Calculated properties

Ag grown at 2 ML/s on Ag(100) held at 330 K was studied in PBE barriers and bonds in kinetic Monte Carlo, where its log₁₀ of the island number density in cm⁻² equals 12.54 and its seed-layer fraction not covered at 1 monolayers equals 8.28 %.

Within PBE barriers and bonds in kinetic Monte Carlo, Cu/Pd(100) grown at 300 K with a flux of 0.01 ML s⁻¹ is found to have a log₁₀ of the island number density in cm⁻² of 13.20 and a seed-layer fraction not covered at 1 monolayers of 0.376 %.

Within PBE barriers and bonds in kinetic Monte Carlo, palladium homoepitaxy on the (100) surface with +2% lattice strain, a growth temperature of 400 K and a growth rate of 0.001 ML/s is found to have a log₁₀ of the island number density in cm⁻² of 12.17 and a seed-layer fraction not covered at 1 monolayers of 6.71 %.

Rh on Rh(100), at 640 K and 3 ML/s was studied in PBE barriers and bonds in kinetic Monte Carlo, where its log₁₀ of the island number density in cm⁻² equals 12.73 and its seed-layer fraction not covered at 1 monolayers equals 10.3 %.